Calculations on In-site Al with added H close to the a-HfO2/a-In3GaZn2O8 interface (1.5 Å into the amorphous In3GaZn2O8 from interface 1) with DFT-HSE06 (remark: one site in one model; shallow levels aren't counted; the passivant doesn't stay bonded at the defect; includes a wider rearrangement of the stack; its depth differs with its charge) yield a q(EF = E_VBM), a-In3GaZn2O8 of 3 e and a thermodynamically stable charge state for EF at the a-In3GaZn2O8 CBM of 1 e. With TASK, we obtain for near-interface oxygen vacancy in a-Al2O3/a-In3GaZn2O8 (1.4 Å into the amorphous In3GaZn2O8 from interface 2, at a site bonded to 1 Ga + 2 In + 1 Zn) (remark: one site in one model; shallow levels aren't counted; a lower structure may be missing) a q(EF = E_VBM), a-In3GaZn2O8 of 2 e and a thermodynamically stable charge state for EF at the a-In3GaZn2O8 CBM of 0.00 e.